compound	functional	mean on site force constant (Ca) [N/m]	mean on site force constant (Si) [N/m]	mean on site force constant (B) [N/m]	mean on site force constant (O) [N/m]
danburite (CaSi₂B₂O₈)	r²SCAN	102	784	490	394